Calculated properties

Formula	Case	Method	Remark	Result
gaseous osmium tetroxide (OsO4)	Os atom (bonded to 4 O), isolated molecule	RPBE ΔSCF on r²SCAN+rVV10 geometries	its lab check passed, but lacked some of these elements; functionals disagree widely; less sure for a transition metal in a compound	core-level Os 4f7/2 binding-energy shift (relative to Os bonded to 10 C in gaseous OsCp2) 8.55 eV
In-Ga-Zn oxide (amorphous, 10:1:1 metal atomic ratio)	In atom (bonded to 6 O at 2.09 to 2.26 Å), defect-free, quenched sample 2	r²SCAN	such values missed their lab check, which had only other elements; a learned potential made the glass	quadrupole coupling constant C_Q of ¹¹⁵In 194 MHz; ηQ 0.47